Simulation summary

formula	space group	system	method	magnetic ions' share of the states at the poorer edge of that gap [%]
SrCaCu(PO<sub>4</sub>)<sub>2</sub>	Cm	double counting: following, bands: pbesol, kelvin: 600	PBEsol+DMFT at 600 K	44
BaNi2(AsO4)2	R-3	-	r2SCAN+DMFT at 600 K	1
Mg<sub>2</sub>Mn<sub>3</sub>O<sub>8</sub>	C2/m	-	PBEsol+DMFT at 600 K	61
ZnNi<sub>9</sub>O<sub>10</sub>	P-1	-	PBEsol+DMFT at 600 K	0.00
MgRuO4	Cmcm	double counting: following, bands: r2scan, kelvin: 600	r2SCAN+DMFT at 600 K	46
Mg3NiO4	Pm-3m	-	r2SCAN+DMFT at 600 K	41
angelellite (Fe4O3(AsO4)2)	P-1	-	PBEsol+DMFT at 600 K	42
perovskite CdVO<sub>3</sub>	-	-	r2SCAN+DMFT at 600 K	0.00